Computed values

InP, beryllium at the indium position neighboring nitrogen at the phosphorus position, charge +2, Cs symmetry, further mode above the host's phonon bands: the 2nd highest of 4, largest on a P with 4 In as neighbours / r2SCAN meta-GGA / harmonic vibrational frequency 357 1/cm
Ni(dmap)2 adsorbed on Al-terminated NiAl(100), dmap: 1-dimethylamino-2-propoxide / RPBE//rev-vdW-DF2 (remark: the same calculation in rev-vdW-DF2 missed its lab check; a bond is so stretched that an adsorbate may be little more than its pieces) / adsorption energy E_ads (negative = bound) -3.58 eV / formation energy referenced to solid Ni and gas-phase CH4, H2O, NH3 and H2 9.00 eV
AlN, zirconium at the aluminum position neighboring an aluminum vacancy, charge +1, spin 3/2, about Cs symmetry, nucleus: N with 3 Al at 1.87 to 1.89 Å, with the most spin, mean of 2 alike / HSE06 hybrid DFT (remark: the ground state is unsure) / p-orbital spin population in the atom's PAW sphere 0.522 electrons
trigonal YOF, rhodium at the yttrium position / r2SCAN meta-GGA (remark: the spin is unsure) / number of singly occupied orbitals in the +3 charge state 1 / number of singly occupied orbitals in the +2 charge state 0.0 / number of singly occupied orbitals in the +1 charge state 1 / number of singly occupied orbitals in the 0 charge state 2 / number of singly occupied orbitals in the -1 charge state 1 / number of singly occupied orbitals in the -2 charge state 0.0
hexagonal Ti (space group P63/mmc, hexagonal), freestanding 0.51 nm thick membrane with (10-10) surface orientation, made, 4 atomic planes, top and bottom Ti-terminated, each 0.85 Å from the next plane inward as cut, 300 K, [1-210] transport direction, from projections on atom-centered spheres / r2SCAN meta-GGA (remark: a lower magnetic state may have been missed; magnetic here, unlike the bulk, perhaps spuriously; functionals differ widely on its moments) / proportion of the total ballistic conductance G_bal in atomic plane 1, counting from the top 26.3 % / proportion of the total ballistic conductance G_bal in atomic plane 2, counting from the top 23.7 %
reaction Ir(EtCp)(CO)2* → Ir(CO)2* + (EtCp)* on Ir(111) precovered with 5.6 CO per nm², in-plane cell area 1.61 nm² / optB88-vdW//rev-vdW-DF2 (remark: the same calculation in rev-vdW-DF2 missed its lab check on clean surfaces' barriers) / forward activation barrier from the adsorbed reactant 0.31 eV
amorphous Ga-Zn oxide (Ga:Zn = 5:1), Ga atom (bonded to 5 O; 3.84 Å from the defect) at an O vacancy holding one H (charge +1; as H on metal; the missing O was bonded to 2 Ga and 1 Zn; nearest metals Ga at 1.6 Å, Zn at 2.3 Å, Ga at 2.8 Å, Ga at 2.8 Å and Ga at 3.2 Å) / r2SCAN meta-GGA (remark: not checked against measurements; a learned potential made the glass; without the cell's charged background, about 0.2 eV higher per unit of positive charge; with the core hole its sign may differ) / Ga 1s BE shift (initial state only) vs. mean Ga BE of the defect-free film -0.07 eV / initial-state contribution to the Ga 1s binding energy shift, referenced to the same atom with no defect present -0.08 eV
gaseous SiH2Me, name: dihydrido(methyl)silicon / binary-encounter-Bethe (BEB) theory on G0W0 levels//ωB97X-D3(BJ) (remark: not checked against measurements) / electron energy at the peak of the ionisation cross section 62 eV
a shorted capacitor of polar (Pca21) ZrO2 (001) between Ti-ended TiN(111) electrodes, 8 cation planes thick, rock-salt TiN strained to fit the film, abrupt single-domain model, polarization counted from cubic fluorite, with 1/2 O removed for each outermost cation at its top interface, polarized toward the top interface / PBEsol with a finer k-mesh on r2SCAN+rVV10 geometries (remark: the same calculation in HSE06 missed its lab check; a band edge is near the Fermi level in r2SCAN+rVV10, so carriers may spill into the film; electrons in the film probably pin an interface's barrier) / electron injection barrier at the electrode from which the polarization points away 0.73 eV / φBn at the interface where P points from the film into the electrode 0.23 eV / EF − EV at the interface that the polarisation points away from 3.13 eV / EF − EV at the interface that the polarisation points towards 3.63 eV
amorphous indium gallium oxide with an atomic In:Ga ratio of 2:1, O atom (bonded to 2 In and 1 Ga at 1.85 to 2.14 Å) (the lower in coupling of 2 such), quenched, defect-free, sample ID 4 / r2SCAN with semicore states (remark: such values missed their lab check; a learned potential made the glass) / ¹⁷O quadrupole coupling C_Q (eQV_zz/h) 2.73 MHz
cubic Ru (space group Fm-3m, cubic), constant hydrostatic P = 4 GPa, tension ∥ [100], other σij relaxed, σ and ε referenced to the state under P alone / r2SCAN meta-GGA (remark: past the first instability in r2SCAN) / lowest vibrational frequency of a small supercell strained 7.5% in tension (rigid translations removed, imaginary shown as negative) -0.85 THz / lowest vibrational frequency of a small supercell strained 12.5% in tension (rigid translations removed, imaginary shown as negative) -3.07 THz / lowest vibrational frequency of a small supercell strained 20% in tension (rigid translations removed, imaginary shown as negative) -4.27 THz
short-circuited TiN(111)/Pca2_1-Hf0.5Zr0.5O2(001)/TiN(111) heterostructure with each electrode terminated by its N plane, 8 cation planes thick, ordered alloy, rock-salt TiN strained to fit the film, abrupt single-domain model, polarization counted from cubic fluorite, with 1 O added for each outermost cation at its top interface, polarized toward the top interface, at the interface that the polarization points away from / r2SCAN+rVV10 (remark: not checked against measurements; an electrode reconstructed) / interface distance d from the film's terminal cations to the electrode's first atomic layer 3.60 Å / out-of-plane buckling of the electrode's atomic layer adjacent to the film 0.24 Å / Q_Bader/A of the electrode's nearer half 2.38 e/nm² / average Bader charge of the film's outermost O atoms -1.29 e / largest outward offset of the film's O from its terminal cation layer 1.30 Å
α-quartz SiO2 (space group P3221, trigonal), sulfur at the oxygen position neighboring zirconium at the silicon position, charge +2, atom: O with 1 Si at 1.71 Å, 1 S at 1.78 Å and 1 Zr at 2.15 Å, 1.6 Å from the defect / r2SCAN ΔSCF (remark: such values missed their lab check) / ΔEB(O 1s) relative to the perfect crystal 2.98 eV / initial-state O 1s binding-energy shift with respect to the pristine crystal 4.03 eV / core-hole screening component of the oxygen 1s XPS chemical shift vs. the defect-free crystal -1.05 eV
4H-SiC (space group P63mc, hexagonal), interstitial fluorine atom, 4H polytype, charge state +1 / HSE06 hybrid DFT (remark: rough, as an atom is too loosely held to be harmonic) / bond-stretching force constant k between F and its nearest C neighbor 14.1 eV/Å² / bond-stretching force constant k between F and its nearest Si neighbor 10.9 eV/Å² / F–C stretching force constant for the 2nd nearest C atom 6.7 eV/Å² / F–Si stretching force constant for the 2nd to 3rd nearest Si atoms 3.1 eV/Å²
orthorhombic HfO2 (space group Pca21, orthorhombic), aluminum at the hafnium position neighboring titanium at the hafnium position, ground-state configuration in each charge state / DD-r2SCAN (remark: the pair may not be bound; the supercell may bias an open shell's anisotropy; not checked against measurements) / slope of defect formation energy vs. (001) biaxial tensile strain, charge state -2, Fermi level at VBM -12 meV/% / dE_f/dε (uniaxial stress ∥ [100], tensile ε > 0, q = -2, EF = E_VBM) -16 meV/%
amorphous Ga2O3 (a-Ga2O3), O atom (bonded to 3 Ga; 3.26 Å from the defect) at interstitial H (charge -1; as a hydroxyl; nearest metals Ga at 2.4 Å, Ga at 2.5 Å, Ga at 2.6 Å, Ga at 2.6 Å and Ga at 2.9 Å) / LAK on r2SCAN geometries (remark: such values missed their lab check; a learned potential made the glass; metals trap two of the electrons; includes a lasting rearrangement of the glass) / ¹⁷O quadrupole coupling C_Q (eQV_zz/h) 3.70 MHz
adsorbed Al(N(CH3)2)3Cl on the Al–Ru-terminated (110) surface of RuAl / rev-vdW-DF2 (remark: this method missed its lab check) / formation energy referenced to solid Al and gas-phase CH4, NH3, HCl and H2 0.92 eV
regular Al–O bond near the Al2O3/As-terminated In0.5Ga0.5As(001) interface, 1.0 Å into the amorphous Al2O3 from interface 1, the upper As-terminated (001) face of In0.5Ga0.5As against Al2O3, total charge 0, reaction: Al-O + NH3 → Al-NH2 + H-O / r2SCAN + harmonic transition-state theory (remark: one path at one site in one model; the bonds that change differ from those named; an end point may not be fully relaxed; only H's modes are counted; no tunnelling; not checked against measurements) / KIE (kH/kD) of the forward reaction at 125 °C 3.6 / KIE (kH/kD) of the forward reaction at 400 °C 2.3
β-Si3N4 (space group P63/m), Tc on Si's site, net spin 0 μB at charge -1 and 1 μB at charge -2 / DD-r2SCAN (remark: a lower electronic state was found; such values missed their lab check) / ΔE_rel at q = -1, initial geometry q = -2 0.95 eV / Huang–Rhys factor for lattice relaxation after the charge-state change -2 → -1, evaluated in charge state -1 22 / effective mode energy in charge state -1, one-dimensional -1/-2 configuration coordinate 37 meV / ΔE_rel at q = -2, initial geometry q = -1 0.81 eV / Huang–Rhys factor for lattice relaxation after the charge-state change -1 → -2, evaluated in charge state -2 19 / effective mode energy in charge state -2, one-dimensional -1/-2 configuration coordinate 35 meV
the aqueous cleavage of the Si-Si bond of SiF3-SiH2SiH3 (a cluster model of silicon) by OH⁻, 3 further explicit waters, etchant at 1 mol/L, associative path / DLPNO-CCSD(T)/CBS//B3LYP-D4 plus ωB97M-V/SMD solvation (remark: this method missed its lab check; no saddle was found, so a constrained structure stands in for it) / ΔG‡(TS1) vs. separated reactants (Si–O formation, 25 °C) 49.4 kJ mol⁻¹
hexagonal NbN (space group P-6m2, hexagonal), Ge impurity, chemical potentials bounded by the elemental phases or spontaneous vacancy formation, competing compounds not considered / r2SCAN meta-GGA (remark: not checked against measurements) / Q_int (equilibrium, Nb-rich, from the most stable site) 8.37 eV / Q_int (equilibrium, N-rich, from the most stable site) 10.02 eV
hydrogen-terminated germanium (100)-(2×1) with one hydrogen atom at each end of every dimer, band of the N-C stretch of CH2 bonded to C and N (mixed with the C-C stretch of CH3 bonded to C; the lower in wavenumber of 2 such; one mode per cell) at the reacting site after the step Ge-H* + Hf(NEtMe)4 → Ge-NEtMe* + HfH(NEtMe)3, in-plane cell area of 1.3 nm² / DFT (PBEsol) (remark: the product may have lower forms) / bond length averaged over the stretching bonds 1.455 Å
bond scission of adsorbed Ni(C2H5)Cl that gives NiCl* and C2H5* on the Al-terminated (10-11) surface of Ni2Al3 / rev-vdW-DF2 / dTS(Ni-C), breaking bond 3.10 Å / transition-state imaginary-mode wavenumber with immobile slab atoms, sign dropped 42 1/cm / Q_ads^TS (Bader, net) -2.91 e / change in forward activation energy on including zero-point energy -0.02 eV
TiO2 in the rutile structure with Sc on 1 of the Ti sites and Cl on 1 of the O sites in 16 formula units, lowest-energy configuration in the search, zero-stress geometry, symmetry Cm / DFT (PBEsol) (remark: not checked against measurements; the rutile cell can't hold a distortion that may lower it) / lowest non-acoustic phonon frequency at the gamma point (48-atom cell, LO-TO splitting omitted) 63 1/cm / frequency of the highest zone-center optical mode (48 atoms per cell, no LO/TO splitting) 817 1/cm
O3 adsorbed on graphite(0001), coverage 0.77 per nm², intact / r2SCAN+rVV10 / deformation energy of the substrate 0.00 eV / distortion energy of the adsorbate, E_dist,ads 0.03 eV / interaction energy between the distorted adsorbate and distorted surface -0.46 eV / nonlocal correlation contribution to the adsorption energy (dispersion) -0.14 eV / change in zero-point vibrational energy on adsorption 0.00 eV / largest harmonic wavenumber of the adsorbed species 1127 1/cm
gaseous Zr(C13H14)(OMe)(Me) (C13H14 has SMILES CC(C)(c1ccc[cH-]1)c1ccc[cH-]1), from the solid, SG P21/c, 4 formula units in the primitive cell / rev-vdW-DF2 / harmonic frequency of the softest vibrational mode 13 1/cm
the reaction Si2Cl6* → 2 SiCl3* on Ni-terminated δ-Ni2Si(100) (axes b < a < c) precovered with 1.9 PF3 per nm², 1.05 nm² cell / harmonic transition-state theory on RPBE//rev-vdW-DF2 (remark: close to its periodic image, so may depend on the cell's size; any barrier to entering the layer is left out; only an estimate, as no saddle converged) / log10 γ (reaction probability per gas-phase collision with the surface, no blocking by the layer, 300 °C) -24.9
NH2* → NH* + H* on Si-terminated tetragonal MoSi2(112) with 16.9 preadsorbed Si atoms/nm², in-plane cell area 1.24 nm² / harmonic transition-state theory on rev-vdW-DF2 (remark: this method missed its lab check on clean surfaces' barriers; the surface itself rearranges; the layer rearranges into a lower form than its reference; the layer has a lower arrangement that the search missed; counts from the reactant's rearranged layer) / log10 kf(200 °C) in s⁻¹ 1.8 / log10 kf(300 °C) in s⁻¹ 3.8 / log10 kf(400 °C) in s⁻¹ 5.1
the gas-phase dissociative electron attachment e⁻ + MnCp(CO)2(N2) → Mn(CO)2(N2)⁻ + Cp / ωB97M-V//ωB97X-D3(BJ) (remark: not checked against measurements; the double hybrid and the other functionals disagree; a ground state's spin is unsure; spin-contaminated) / thermodynamic threshold (T = 0 K) 3.36 eV
one Mo atom filling a single Ti vacancy 0.8 Å beneath the Si/Ti-terminated (210) facet of TiSi, b < c < a setting / BEEF-vdW on rescaled rev-vdW-DF2 geometries (remark: the same calculation in rev-vdW-DF2 missed its lab check on pure metals) / Mo-for-Ti substitution energy vs. solid molybdenum and titanium 0.66 eV / segregation energy relative to the equivalent site 5.1 Å below the surface (negative if this site is favored) -0.19 eV
gaseous La(iPrCp)2, name: bis(isopropylcyclopentadienyl)lanthanum / binary-encounter-Bethe (BEB) theory on G0W0 levels//ωB97X-D3(BJ) (remark: not checked against measurements) / peak electron-impact total ionization cross section (TICS) 51.2 Å² / electron energy at the peak of the ionisation cross section 66 eV
bixbyite In2O3(111) with a bridging hydroxyl coverage of 3.4 OH/nm², reaction OH* + AcOH → OAc* + H2O (surface group's replacement), A = 1.78 nm² per surface cell / r2SCAN+rVV10 (remark: not checked against measurements; the product isn't quite the equation's) / energy of the separated products relative to the separated reactants -0.84 eV / ΔE_rxn from the separated reactants to the adsorbed products, prior to desorption -1.65 eV / energy cost of desorbing the gaseous product from the surface 0.81 eV